DFT results

initially unpassivated ZrN(100) with chlorine adsorbed to an areal density of 19.1 atoms/nm², 0.84 nm² cell
functional: r2SCAN+rVV10
remark: a rebuilt layer, which a real surface needn't reach; from a provisional projection; its electronic state is in doubt; the slab may be too thin
mean ICOHP of the intact Zr–N back bonds before modification, for surface Zr bonded to 1 Cl of the added atoms: -3.29 eV
average Zr-N back-bond ICOHP after surface modification (unbroken bonds, surface Zr with 1 added Cl): -3.53 eV

a rearranged form of bare β-Si3N4(0001), after adsorbing 9.3 Cl per nm², 1.50 nm² cell
functional: r2SCAN+rVV10
remark: a rebuilt layer, which a real surface needn't reach; from a provisional projection
mean ICOHP of the intact Si–N back bonds before modification, for surface Si bonded to 1 Cl of the added atoms: -8.03 eV
average Si-N back-bond ICOHP after surface modification (unbroken bonds, surface Si with 1 added Cl): -7.80 eV

GaN(0001) with 75% of the surface Ga atoms terminated by NH2 and 25% by NH3, after replacement of 8.6 NH2/nm² with Cl, 1.05 nm² cell
functional: r2SCAN+rVV10
remark: from a provisional projection; the polar slab has an unscreened field
mean ICOHP of the intact Ga–N back bonds before modification, for surface Ga bonded to 1 Cl of the added atoms: -5.71 eV
average Ga-N back-bond ICOHP after surface modification (unbroken bonds, surface Ga with 1 added Cl): -5.58 eV

AlN(10-10) with one OH on each top Al and one H on each top N, after adsorption of 6.5 HCl per nm², 0.93 nm² cell
functional: r2SCAN+rVV10
remark: a rebuilt layer, which a real surface needn't reach; from a provisional projection; the starting surface has a lower form
initial mean ICOHP of the Al–N back bonds that survive modification, for surface Al that ends up lifted and bonded to 2 added Cl: -5.42 eV
mean ICOHP per surviving Al–N back bond on the modified surface (lifted surface Al bonded to 2 of the added Cl atoms): -5.04 eV